First-principles data

CdC₂O₂N₂H₆I₂ in P-1, No. 2, scheme: MBD-FI, parts: chains by HSE06 without dispersion (on r2SCAN+rVV10's structures) => interchain Eb (HSE06, no vdW) 175 meV/Å